Calculated properties

Q: What does HSE06 on r2SCAN geometries give for an O atom (bonded to 3 Ga; 3.17 Å from the defect) at an O vacancy (charge 0; the missing O was bonded to 1 In and 2 Ga; nearest metals Ga at 1.3 Å, Ga at 1.4 Å, In at 2.6 Å, Ga at 3.3 Å and In at 3.7 Å) in amorphous In-Ga oxide (In:Ga = 1:5) (remark: such values missed their lab check; a learned potential made the glass)?
A: The C_Q(¹⁷O) is 3.02 MHz.

Task: estimate the r2SCAN meta-GGA result for an O atom (bonded to 3 In and 1 Ga; 2.66 Å from the defect) at an O vacancy with one H 2.3 Å away (charge -1; as H on metal; the missing O was bonded to 2 In and 2 Ga; the metals nearest to the vacant site are In at 1.8 Å, Ga at 2.2 Å, In at 2.4 Å, Ga at 2.4 Å and In at 2.8 Å) in In-Ga-Zn oxide (amorphous, 3:2:1 metal atomic ratio) (remark: such values missed their lab check; a learned potential made the glass; metals trap two of the electrons, and in HSE06 such forms are almost never as stable as charge +1).
Answer: C_Q(¹⁷O) -1.49 MHz and EFG tensor asymmetry 0.80

Task: estimate the r2SCAN meta-GGA result for an O atom (bonded to 2 In and 2 Ga; 3.89 Å from the defect) at interstitial H (charge -1; as H on metal; nearest metals In at 1.9 Å, In at 2.0 Å, Ga at 3.2 Å, Ga at 3.2 Å and In at 3.5 Å) in amorphous oxide of In and Ga in the atomic ratio 1:2 (remark: such values missed their lab check; a learned potential made the glass; usually not the lowest form at this charge; includes a lasting rearrangement of the glass).
Answer: C_Q(¹⁷O) -2.88 MHz and EFG tensor asymmetry 0.61

Task: estimate the HSE06 on r2SCAN geometries result for an O atom (bonded to 2 Ga and 1 Zn; 1.76 Å from the defect) at interstitial H (charge +1; as a hydroxyl; nearest metals Ga at 2.4 Å, In at 2.5 Å, In at 2.5 Å, Zn at 2.7 Å and Ga at 2.9 Å) in amorphous In-Ga-Zn oxide (In:Ga:Zn = 1:3:2) (remark: such values missed their lab check; a learned potential made the glass).
Answer: C_Q(¹⁷O) 4.65 MHz

Q: What does LAK on r2SCAN geometries give for an O atom (bonded to 3 Ga at 1.85 to 1.97 Å) (the higher in coupling of 2 such) in amorphous oxide of Ga and Zn in the atomic ratio 2:1 (defect-free, melt-quenched sample 3) (remark: such values missed their lab check; a learned potential made the glass)?
A: The C_Q(¹⁷O) is 5.09 MHz.

Q: What does LAK on r2SCAN geometries give for an O atom (bonded to 2 Ga and 1 Zn at 1.82 to 1.97 Å) in amorphous In-Ga-Zn oxide (In:Ga:Zn = 1:2:1) (defect-free, quenched sample 5) (remark: such values missed their lab check; a learned potential made the glass; the sign means little, as η is near 1)?
A: The C_Q(¹⁷O) is -5.08 MHz.

Task: estimate the HSE06 on r2SCAN geometries result for an O atom (bonded to 2 In and 2 Zn; 2.21 Å from the defect) at an O vacancy (charge +2; the missing O was bonded to 2 In and 2 Zn; nearest metals Zn at 2.1 Å, In at 2.2 Å, In at 2.3 Å, Zn at 2.4 Å and Zn at 3.2 Å) in In-Ga-Zn oxide (amorphous, 5:1:6 metal atomic ratio) (remark: such values missed their lab check; a learned potential made the glass).
Answer: C_Q(¹⁷O) 3.84 MHz

Q: What does LAK on r2SCAN geometries give for an O atom (bonded to 3 In; 2.92 Å from the defect) at an O vacancy holding one H (charge +1; as H on metal; the missing O was bonded to 3 In and 1 Ga; nearest metals In at 2.0 Å, In at 2.4 Å, Ga at 2.5 Å, In at 2.6 Å and In at 2.8 Å) in amorphous In-Ga oxide (In:Ga = 3:1) (remark: such values missed their lab check; a learned potential made the glass; includes a lasting rearrangement of the glass)?
A: The C_Q(¹⁷O) is 3.24 MHz.